Task: estimate the RPBE//rev-vdW-DF2 result for the surface reaction SiCH3* + H* → CH4* + Si* on the Ni(111) surface.
Answer: ΔE‡ from the separately adsorbed reactants 2.23 eV

Q: What does r2SCAN+rVV10//rev-vdW-DF2 give for the reaction MoF6* + H* → MoF5* + HF* on Mo(321) precovered with 10.8 H per nm² (1.11 nm² cell) (remark: the same calculation in rev-vdW-DF2 missed its lab check on clean surfaces' barriers; an adsorbed state may be short-lived; a ligand has nearly left the adsorbed molecule; the barrier may be too low, as DFT didn't follow the whole path; only an estimate, as no saddle converged)?
A: The ΔE‡ from the separately adsorbed reactants is 1.66 eV.

Q: What does r2SCAN+rVV10//rev-vdW-DF2 give for hydrogen abstraction from NH3* by acac*, yielding NH2* and Hacac*, on Cu(111) (Hacac: acetylacetone (enol), acac: acetylacetonate) (remark: the same calculation in rev-vdW-DF2 missed its lab check; a lower minimum lies just before the saddle)?
A: The ΔE‡ from the separately adsorbed reactants is 0.97 eV.

Task: estimate the optB88-vdW//rev-vdW-DF2 result for the H2O(a) + O(a) → 2 OH(a) step at the NiSi2(111) surface terminated by Si atoms (remark: the same calculation in rev-vdW-DF2 missed its lab check).
Answer: ΔE‡ from the separately adsorbed reactants 0.01 eV

Task: estimate the r2SCAN+rVV10//rev-vdW-DF2 result for the reaction Mo(N(CH3)2)* + H* → Mo* + HN(CH3)2* on Si-terminated Mo3Si(110) (remark: the same calculation in rev-vdW-DF2 missed its lab check; the saddle is only one stage's, and another may be higher; DFT didn't follow the whole path).
Answer: ΔE‡ from the separately adsorbed reactants 1.56 eV

Q: What does optB88-vdW//rev-vdW-DF2 give for the reaction TiF4* + SiCl3* → TiF3* + SiCl3F* on Si-terminated C54-TiSi2(111) (remark: the same calculation in rev-vdW-DF2 missed its lab check; a lower path, on which other bonds change too, may exist; further bonds break past the saddle)?
A: The ΔE‡ from the separately adsorbed reactants is 1.28 eV.

Q: What does r2SCAN+rVV10//rev-vdW-DF2 give for the elementary step Al(CH3)2* + TaCl5* → Al(CH3)2Cl* + TaCl4* on Al-terminated Al3Ta(110) (remark: the same calculation in rev-vdW-DF2 missed its lab check)?
A: The ΔE‡ from the separately adsorbed reactants is 0.19 eV.

Task: estimate the RPBE//rev-vdW-DF2 result for the elementary step TiF4* + AlI3* → AlFI3* + TiF3* on Al-terminated Al3Ti(110) (remark: only an estimate, as no saddle converged; further bonds break past the saddle).
Answer: ΔE‡ from the separately adsorbed reactants 2.51 eV

Q: What does r2SCAN+rVV10//rev-vdW-DF2 give for the surface reaction AlH(CH3)2* + TiI4* → AlH(CH3)2I* + TiI3* on the Al-terminated γ-TiAl(110) surface (remark: the same calculation in rev-vdW-DF2 missed its lab check; the energy of spin polarization is rev-vdW-DF2's; an adsorbed state has a lower form, perhaps behind a barrier; close to its periodic image, so may depend on the cell's size; only an estimate, as no saddle converged; the slab's lower magnetic state isn't used; the top lies below the separated reactants or products)?
A: The ΔE‡ from the separately adsorbed reactants is -1.53 eV.

Q: What does RPBE//rev-vdW-DF2 give for the reaction Ru(cymene)* + O* → Ru* + cyclo[C(CH(CH3)2)CHCHC(CH3)(O)CHCH]* on Ru(10-15) (cymene: p-cymene) (remark: only an estimate, as no saddle converged)?
A: The ΔE‡ from the separately adsorbed reactants is 3.23 eV.

Task: estimate the optB88-vdW//rev-vdW-DF2 result for the reaction Ir(MeCp)(chd)* + O* → Ir(cyclo[C(CH2)CHCHCHCH])(chd)* + OH* on Ir(111) precovered with 7.4 O per nm² (1.61 nm² cell, chd: 1,3-cyclohexadiene) (remark: the same calculation in rev-vdW-DF2 missed its lab check on clean surfaces' barriers; an adsorbed state may be short-lived).
Answer: ΔE‡ from the separately adsorbed reactants 1.06 eV

Task: estimate the RPBE//rev-vdW-DF2 result for the reaction Pt(CH3)3(Cp)* + H* → Pt(CH3)3* + CpH* on Si-terminated PtSi(011) (axes b < a < c) (remark: the path may rise further; a much lower path may exist; only an estimate, as no saddle converged).
Answer: ΔE‡ from the separately adsorbed reactants 1.37 eV

Task: estimate the RPBE//rev-vdW-DF2 result for chlorine-assisted abstraction Si3H8* + Cl* → SiH3SiH2SiH2* + HCl* on Ni-terminated δ-Ni2Si(100) (axes b < a < c) (remark: an adsorbate has partly split; only an estimate, as no saddle converged).
Answer: ΔE‡ from the separately adsorbed reactants 1.32 eV

Q: What does rev-vdW-DF2 give for the elementary step TiCl2* + H* → TiCl* + HCl* on N/Ti-terminated TiN(100) (remark: this method missed its lab check; the saddle is only one stage's, and another may be higher; freeing the products takes more than this barrier; DFT didn't follow the whole path; a reactant or product has no intact minimum)?
A: The ΔE‡ from the separately adsorbed reactants is 2.73 eV.

Task: estimate the optB88-vdW//rev-vdW-DF2 result for the reaction CHCHC* + O* → CCHC* + OH* on Rh(211) (remark: the same calculation in rev-vdW-DF2 missed its lab check; a much lower path may exist).
Answer: ΔE‡ from the separately adsorbed reactants 1.68 eV

Task: estimate the RPBE//rev-vdW-DF2 result for *AlCl3 + *ScCl3 → *AlCl4 + *ScCl2 on the mixed Al/Sc-terminated Al3Sc(111) surface (remark: only an estimate, as no saddle converged; further bonds break past the saddle; the top lies below the separated reactants or products).
Answer: ΔE‡ from the separately adsorbed reactants 0.65 eV

Q: What does r2SCAN+rVV10//rev-vdW-DF2 give for the reaction Ru(OH)* + H* → Ru* + H2O* on Ru/Si-terminated CsCl-type RuSi(110) (remark: the same calculation in rev-vdW-DF2 missed its lab check; the saddle is only one stage's, and another may be higher; DFT didn't follow the whole path)?
A: The ΔE‡ from the separately adsorbed reactants is 1.11 eV.

Task: estimate the optB88-vdW//rev-vdW-DF2 result for WO2Cl2* + Si* → WO2Cl* + SiCl* on W(110) (remark: the same calculation in rev-vdW-DF2 missed its lab check; a pose with a barely broken bond is lower).
Answer: ΔE‡ from the separately adsorbed reactants 0.56 eV

Task: estimate the rev-vdW-DF2 result for the surface step CoCl* + H* → Co* + HCl* over Si-terminated CoSi2(111) (remark: this method missed its lab check).
Answer: ΔE‡ from the separately adsorbed reactants 1.31 eV

Task: estimate the r2SCAN+rVV10//rev-vdW-DF2 result for the reaction Ru(C2H5)Cl3* + H* → RuCl3* + C2H6* on Al-terminated RuAl(100) (remark: the same calculation in rev-vdW-DF2 missed its lab check; a lower minimum lies just before the saddle).
Answer: ΔE‡ from the separately adsorbed reactants 0.56 eV

Task: estimate the rev-vdW-DF2 result for the reaction H2O* + O* → 2 OH* on Si-terminated hexagonal MoSi2(10-11) (remark: this method missed its lab check).
Answer: ΔE‡ from the separately adsorbed reactants 0.09 eV

Task: estimate the RPBE//rev-vdW-DF2 result for the reaction SiH4* + Cl* → SiH3* + HCl* on Si-terminated NbSi2(10-12) (remark: only an estimate, as no saddle converged).
Answer: ΔE‡ from the separately adsorbed reactants 1.31 eV

Task: estimate the optB88-vdW//rev-vdW-DF2 result for the reaction Cu(dmap)* + H* → Cu* + Hdmap* on Al-terminated θ-CuAl2(001) (Hdmap: 1-dimethylamino-2-propanol, dmap: 1-dimethylamino-2-propoxide) (remark: the same calculation in rev-vdW-DF2 missed its lab check; the saddle is only one stage's, and another may be higher; DFT didn't follow the whole path).
Answer: ΔE‡ from the separately adsorbed reactants 1.87 eV

Task: estimate the optB88-vdW//rev-vdW-DF2 result for the reaction SiF* + H* → HF* + Si* on Ni/Si-terminated NiSi(010) (axes b < a < c) (remark: the same calculation in rev-vdW-DF2 missed its lab check).
Answer: ΔE‡ from the separately adsorbed reactants 2.35 eV

Task: estimate the r2SCAN+rVV10//rev-vdW-DF2 result for the reaction H2O* + O* → 2 OH* on N-terminated ε-TaN(10-11) (remark: the same calculation in rev-vdW-DF2 missed its lab check).
Answer: ΔE‡ from the separately adsorbed reactants 0.46 eV